r²SCAN+rVV10 run on otherwise hydrogen-covered silicon (110) face, band of the antisymmetric C-H stretch of CH3 bonded to Si (2 modes per cell) at the reacting site after the step Ga(CH3)3(g) → Ga(CH3)2* + CH3* (at two bonded surface atoms (bare Si and bare Si)), 1.3 nm² cell (remark: not checked against measurements; the product may have lower forms) finished: IR band intensity per simulation cell (electric field along the surface normal) = 0.0 km/mol
G0W0@ωB97X-D3(BJ)//ωB97X-D3(BJ) run on gaseous W(C6H6)(CO)2, name: (benzene)dicarbonyltungsten (remark: not checked against measurements) finished: electron binding energy of occupied level 1, numbered downward from the highest with degenerate levels taken together = 6.8 eV, electron binding energy of occupied level 2, numbered downward from the highest with degenerate levels taken together = 7.1 eV, electron binding energy of occupied level 3, numbered downward from the highest with degenerate levels taken together = 10.9 eV, electron binding energy of occupied level 4, numbered downward from the highest with degenerate levels taken together = 12.9 eV, electron binding energy of occupied level 5, numbered downward from the highest with degenerate levels taken together = 13.7 eV, electron binding energy of occupied level 6, numbered downward from the highest with degenerate levels taken together = 14.4 eV
LAK ΔSCF on r²SCAN geometries run on reduced-density amorphous InGaZnO4 (ρ = 5.53 g cm⁻³), Ga atom (neighbours O at 1.82, 1.83 and 1.87 Å; H at 1.64 Å; nearest metal Ga at 3.11 Å; 1.64 Å from the defect) at an O vacancy holding two H (charge 0; as two H on metals; the missing O was bonded to 3 In and 1 Ga; nearest metals Ga at 1.9 Å, In at 2.3 Å, In at 2.4 Å, In at 2.8 Å and Zn at 3.3 Å) (remark: not checked against measurements; a learned potential made the glass; includes a lasting rearrangement of the glass) finished: Ga 2p chemical shift in binding energy, referenced to the average of all Ga sites in the defect-free film = -0.12 eV
r²SCAN run on monoclinic hafnium oxide, As substitutional on O, on the 4e site with 3 Hf + 1 O neighbours at a mean 2.19 Å finished: shortest As–Hf bond length, q = -3 = 2.43 Å, As dopant offset from the lattice site at q = -3 = 1.28 Å
DD-r²SCAN run on β-silicon nitride, Ta interstitial defect, net spin 0 μB at charge -1 and 1 μB at charge -2, in a metastable form at charge -1 (remark: one charge is never the lowest (negative U); a lower electronic state was found; the same atoms are lower as another defect; such values missed their lab check) finished: emission linewidth at 0 K for electron capture by the -1 charge state = 0.49 eV, PL FWHM (0 K, hole capture, initial charge -2) = 0.50 eV
HSE run on α-alumina, Na substitutional on Al, net spin 1 μB at charge -1 and 0 μB at charge -2 (remark: the carrier changes its orbital on the way; from an extrapolated curve; such barriers missed their lab check, and real ones can be far lower) finished: classical activation energy for hole capture at charge -2, from the CC diagram = 0.04 eV
r²SCAN ΔSCF on r²SCAN+rVV10 geometries run on 4H-SiC (11-20), clean, Hf atom (bonded to 4 N, and to C of the surface) of intact adsorbed Hf(NMe2)4, coverage 0.93 per nm² (remark: not checked against measurements; partly dissociated, with a bond stretched by over 18%; less sure for a transition metal in a compound) finished: initial-state component of the Hf 4f7/2 CLS relative to Hf bonded to 4 N in gaseous TDMAH = 3.82 eV
HSE run on HfZrO4 (HZO) (space group No. 7), F substitutional on O neighboring a H interstitial defect, on the O site with 1 Hf + 2 Zr neighbours at a mean 2.11 Å, net spin 0 μB at charge +2 and 1 μB at charge +1 (remark: one charge is never the lowest (negative U); the pair isn't bound at some charges; the host also self-traps holes; such energies were too low in their lab check) finished: vertical emission energy for radiative capture of a hole by the defect in charge state +1 = 4.05 eV
DD-PBE0 on HSE06 geometries run on HfSiO4 (space group I41/amd), B on Si's site next to P on Si's site, charge +1, spin 1/2, about Cs symmetry, nucleus: P with 4 O at 1.54 Å, part of the defect, 5.03 Å from the atom with the most spin (remark: the isotropic part lacks core polarization) finished: isotropic hfcc a(³¹P) = -0.04 MHz, ³¹P dipolar HFC A_dip (A∥ = A_iso + 2A_dip) = 0.25 MHz
HSE06 ΔSCF on r²SCAN+rVV10 geometries run on α-cristobalite SiO2 (101) with silanol number α_OH = 4.9 nm⁻² (single silanols), O atom (in CoHO2; bonded to O and Co; accepting an H bond from O) of the adsorbed product of the step O-Co(C5H5)* + H2O2 → O-Co(OOH)* + CpH (earlier: CoCp2 binds at O-H and loses Cp as CpH), coverage 0.61 per nm² (remark: not checked against measurements; the product may have lower forms) finished: O 1s BE shift (ref. O bound to H and O in H2O2 gas) = -3.05 eV
HSE run on stibnite Sb2S3 (space group Pnma), Y on Sb's site, on the 4c site with 5 S neighbours at a mean 2.70 Å, with the pure elements as reservoirs (remark: a lower state may be missing; a hybrid suits this metal reservoir poorly; not checked against measurements) finished: formation energy ΔE_f with the Fermi level at the center of the bandgap = -4.97 eV, favored charge state for the Fermi level at the gap center = 0.00 e, defect formation energy ΔH_D,q (q = +2, E_F = E_V) = -5.85 eV, defect formation energy ΔH_D,q (q = 0, E_F = E_V) = -4.97 eV, defect formation energy ΔH_D,q (q = -2, E_F = E_V) = -2.03 eV
RPBE ΔSCF on r²SCAN+rVV10 geometries run on adsorbate-free CoSi2(111) cut to expose an intact Si-Co-Si sandwich layer, I atom (bonded to Co and Si of the surface) of reacted HfI4 (split into HfI3 (on Co and Si) and I (on Co and Si)), coverage 0.91 per nm² (remark: not checked against measurements; other products may be lower) finished: BE(I 3d5/2) + Φ(adsorbate-free surface) − BE(I 3d5/2, I bonded to Hf in HfI4 gas) = -1.82 eV